chalcopyrite-type ZnSiP2
functional: r²SCAN, averaged at 300 K
⟨mh*⟩: 0.46 m0
experiment: hole mass 0.4 m_e

π-SmBO3 (#15)
functional: r²SCAN
formation energy: -3.33 eV per atom

LiPbSb (#129)
functional: r²SCAN
magnetic moment: 0.00 μ_B/atom

CaTiO3 (#127)
functional: r²SCAN
ρ: 4.03 g cm⁻³
energy above the convex hull of competing phases: 25 meV per atom
E_coh: 6.48 eV per atom
experiment: CaTiO3 (orthorhombic, Pnma): density 4.1 g/cm³

Cs2PtS2 (#71)
functional: HSE
calculated Eg (direct): 2.74 eV

AcSnO2Br (#107)
functional: r²SCAN
magnetic moment: 0.00 μ_B/atom

LiLuC (#216)
functional: r²SCAN+D4
volume per atom: 13.8 Å³ per atom

BaPb3S4 (#221)
functional: r²SCAN+rVV10
hole effective mass in the heaviest direction: 0.21 m0
energy separation to the next band at the valence band maximum: 0.00 eV
minimum energy separation to the next conduction band for states near the CBM: 0.28 eV
closest approach in energy of the top valence band to the next lower band around the VBM: 0.00 eV
mean effective mass m* of the heavier charge carrier: 0.21 m0

Sr2Pt (#225)
functional: r²SCAN, for the best-conducting or the mean polarisation
ħω_p of the lowest plasmon (most conductive polarisation or polarisation average): 2.84 eV

CaSiN2 (#61)
functional: r²SCAN
magnetic moment: 0.00 μ_B/atom

Mg2GaSbO6 (R3)
functional: HSE
volume per atom: 10.3 Å³ per atom

BaCuSi2P3 (P21/m)
functional: r²SCAN
wave-like tunneling fraction of the lattice thermal conductivity at 300 K calculated with r2SCAN: 6 %
highest-to-lowest directional ratio of lattice thermal conductivity κl at 300 K obtained by solving the BTE with r2SCAN force constants: 1.66
κ_lat along the lowest-conductivity axis (T = 300 K, BTE, r²SCAN): 1.26 W/m·K
mean relative phonon linewidth at 300 K (r2SCAN): 1.7 %
max. principal κL (300 K, BTE, r2SCAN): 2.09 W/m·K
Λ at κ_cum/κL = 0.5 (r2SCAN phonon BTE, 300 K): 12.8 nm

TaP (#187)
functional: phonons alone in PBEsol, at 300 K
electron λ_mfp(300 K): 29.8 nm

LiCeRh2P2 (#164)
functional: r²SCAN
volume per atom: 15.7 Å³ per atom

LaPtSi (I41md)
functional: r²SCAN
magnetic moment: 0.00 μ_B/atom

ScZr3N4 (#221)
functional: isotropic Eliashberg theory in PBEsol
superconducting transition temperature from isotropic Eliashberg theory: 3.1 K

Ti4Hg2ON (P-3m1)
functional: GGA-PBEsol
maximum-to-minimum directional resistivity ratio: 2.05
electron-phonon resistivity at 300 K along the direction of highest conductivity: 19.82 uOhm cm
ρ(300 K) for 8 nm × 8 nm wire: 36.5 uOhm cm

K2PbO3 (#36)
functional: r²SCAN
ρ: 4.98 g cm⁻³
energy above the convex hull of competing phases: 28 meV per atom
E_coh: 3.55 eV per atom

ThNBr (#129)
functional: r²SCAN+rVV10
lowest Γ-point optical vibrational wavenumber: 79 1/cm
frequency of the highest optical mode at the Γ point (LO–TO splitting included): 630 1/cm
minimum eigenvalue of the static dielectric tensor: 11.20

CaRhH2 (#123)
functional: r²SCAN
volume per atom: 11.4 Å³ per atom

Be(SeCN)2 (Fdd2)
functional: r²SCAN+rVV10
remark: without LO-TO splitting
highest Γ-point phonon frequency: 2210 1/cm

Sn3Te2Br2 (#166)
functional: r²SCAN+rVV10
hole effective mass in the heaviest direction: 1.30 m0
energy separation to the next band at the valence band maximum: 1.22 eV
minimum energy separation to the next conduction band for states near the CBM: 0.30 eV
closest approach in energy of the top valence band to the next lower band around the VBM: 0.86 eV
avg. intralayer electron eff. mass: 0.18 m0

fcc Ga
functional: r²SCAN
ρ: 6.49 g cm⁻³
E_coh: 2.70 eV per atom
DOS at the Fermi level: 0.40 per eV per atom
experiment: Ga (Cmce): cohesive energy 277 kJ/mol (atomisation enthalpy); Ga (orthorhombic, Cmce): density 5.907 g/cm³ (293 K)

KTaW2O9 (#5)
functional: r²SCAN
magnetic moment: 0.00 μ_B/atom